- (010) orthorhombic ordered W0.6Mo0.4 surface in Fmmm, no. 69, 8.9 Å slab: GGA-PBEsol work function Φ 4.9 eV
- (11-20) rhombohedral Nb2CN surface in R-3m, no. 166, 4.7 Å slab: GGA-PBE work function Φ 4.0 eV
- (001) orthorhombic Ta2TiC3 surface in Immm, no. 71, 4.7 Å slab: GGA-PBE work function Φ 4.2 eV
- TaP in P-6m2, (11-20) surface, 11.6 Å film: GGA-PBE work function Φ 4.2 eV
- (010) orthorhombic PtPd5Si3 surface in Amm2, no. 38, 5.6 Å slab: r²SCAN work function Φ 4.7 eV
- (11-20) trigonal BaGa4Sn surface in P3m1, no. 156, 7.1 Å slab: GGA-PBEsol (remark: doubtful) work function Φ 3.3 eV
- Mn2SiGe in P21, (100) surface, 4.6 Å film: GGA-PBE work function Φ 4.4 eV
- (010) monoclinic IrPtSi2 surface in P2_1/m, no. 11, 5.3 Å slab: PW91 work function Φ 4.7 eV
- (100) tetragonal LiFeP surface in P4/nmm, no. 129, 3.6 Å slab: DFT-LDA (remark: doubtful) work function Φ 4.2 eV
- (110) B2 AlPt surface, 8.7 Å slab: GGA-PBEsol work function Φ 4.8 eV
- GaBAsSb in R3m, (11-20) surface, 5.8 Å film: PBE+D3 work function Φ 4.9 eV
- (001) tetragonal ordered In0.75Ga0.25Bi surface in I-42m, no. 121, 4.9 Å slab: GGA-PBEsol work function Φ 4.6 eV